Simulation summary

With r2SCAN, we obtain for intermetallic Ta7Ir6 (space group #166) (remark: metallic, and in good metals electrons carry most of the heat) a bulk over shear modulus of 2.10, a longitudinal sound speed of 4.97 km/s, a transverse sound speed of 2.68 km/s, a mean sound speed of 2.99 km/s, a Debye temperature of 351 K and a minimum lattice thermal conductivity of 0.89 W/(m K).
With r2SCAN+rVV10, we obtain for ordered CuGe0.5Si0.5Te2 (space group #42) a bulk over shear modulus of 2.50, a longitudinal sound speed of 3.47 km/s, a transverse sound speed of 1.77 km/s, a mean sound speed of 1.99 km/s, a Debye temperature of 197 K and a minimum lattice thermal conductivity of 0.43 W/(m K).